{"compound": "TiN", "space_group": "Fm-3m", "system": "P bound to the N vacancy, P next to 6 Ti", "method": "DFT-r2SCAN", "Bader charge of P [e]": -1.44, "Bader volume of P [Å³]": 16.2}
{"compound": "HfZrO4", "space_group": "Pc", "system": "Al-for-Zr substitution next to an Al-for-Zr substitution, polar orthorhombic phase, Hf and Zr in alternate (001) planes, charge -1, spin 1/2, about C1 symmetry, nucleus: O with 1 Al at 1.87 Å and 1 Hf at 2.21 Å, with the most spin", "method": "DFT-HSE06", "remark": "this charge is never the stable one", "net p spin on the atom (in its PAW sphere) [electrons]": 0.620}
{"compound": "monoclinic HfO2", "space_group": "P21/c", "system": "C on O's site next to Sn on Hf's site, in its lowest form at each charge", "method": "DD-r2SCAN", "remark": "not checked against measurements", "relaxation volume (charge +2, Fermi level at the valence band top) [Å³]": 5.4, "relaxation volume (charge +2, Fermi level at the conduction band bottom) [Å³]": 7.9, "slope of the formation energy with tensile biaxial strain in the (001) plane (charge +2, Fermi level at the valence band top) [meV/%]": -70, "slope of the formation energy with tensile strain under uniaxial stress along [100] (charge +2, Fermi level at the valence band top) [meV/%]": 125}
{"compound": "amorphous SiO2 with 4.1 × 10¹⁴ F atoms/cm²", "system": "etch step (*O)2SiF2 + CF3(g) → (*O)SiF2(CF3) + *O• (CF3• breaking the Si-O back bond, from the Si side), at a site with one Si that starts bonded to F at 1.56, F at 1.58, O at 1.60 and O at 1.61 Å, whose 1.61 Å bond breaks, 1.45 nm² cell", "method": "transition-state theory on rev-vdW-DF2//r2SCAN+rVV10", "remark": "r2SCAN+rVV10 missed its lab check on barriers; a lower path may exist; one patch of a glass that a learned potential made; one site of one small amorphous model; semilocal DFT tends to lower or remove radicals' barriers; the surface is metastable, as it has a lower form", "log10 of the rate constant of crossing the barrier in s⁻¹ (from the adsorbed state, 25 °C)": -31.7, "log10 of the rate constant of crossing the barrier in s⁻¹ (from the adsorbed state, 250 °C)": -13.0, "log10 of the rate constant of crossing the barrier in s⁻¹ (from the adsorbed state, 600 °C)": -3.0}
{"compound": "amorphous gallium zinc oxide with an atomic Ga:Zn ratio of 1:5", "system": "O atom (neighbours Zn at 1.93 Å (which has 4 O), Zn at 1.95 Å (3 O), Ga at 1.96 Å (4 O), Zn at 1.97 Å (4 O); 2.86 Å from the defect) at an O vacancy (charge +2; the missing O was bonded to 4 Zn; nearest metals Zn at 2.4 Å, Zn at 2.5 Å, Zn at 2.5 Å, Zn at 2.7 Å and Zn at 3.6 Å), 1 eV broadening, energy scale calibrated to ZnO's measured peak", "method": "r2SCAN with a full core hole", "remark": "not checked against measurements; a learned potential made the glass", "peak cross-section of the O K-edge absorption (1st of 4 peaks) [Mb]": 0.97, "peak cross-section of the O K-edge absorption (2nd of 4 peaks) [Mb]": 1.12, "peak cross-section of the O K-edge absorption (3rd of 4 peaks) [Mb]": 0.96, "peak cross-section of the O K-edge absorption (4th of 4 peaks) [Mb]": 0.51}
{"compound": "uncovered (110) face of tungsten", "system": "O atom (in CO; bonded to C, and to W of the surface; one of 2 alike) of the adsorbed product of the step Co(C5H5)(CO)* → Co(C5H5)* + CO* (earlier: CoCp(CO)2 dissociates at its bond to CO), coverage 0.88 per nm²", "method": "RPBE ΔSCF on r2SCAN+rVV10 geometries", "remark": "its lab check passed, but had no case like this; the product may have lower forms", "core-level O 1s binding energy (from the Fermi level, calibrated to one measured line) [eV]": 531.04}
{"compound": "amorphous In-Ga-Zn oxide (In:Ga:Zn = 3:2:1)", "system": "O atom (of a hydroxyl; neighbours Ga at 2.04 Å (which has 5 O), In at 2.22 Å (6 O), In at 2.41 Å (6 O); H at 0.972 Å; 0.97 Å from the defect) at interstitial H (charge +1; as a hydroxyl; nearest metals Ga at 2.5 Å, In at 2.6 Å, In at 2.8 Å, In at 3.1 Å and In at 3.3 Å)", "method": "r2SCAN ΔSCF", "remark": "a learned potential made the glass; without the cell's charged background, about 0.2 eV higher per unit of positive charge", "core-level O 1s binding-energy shift (relative to its element's mean in the defect-free film) [eV]": 1.80}
{"compound": "PH3 adsorbed on F-terminated Si(111), with one F on each top Si atom", "system": "coverage 0.87 per nm², intact", "method": "ωB97M-V//r2SCAN+rVV10", "remark": "not checked against measurements; an idealized termination", "adsorption energy (negative if bound) [eV]": -0.24}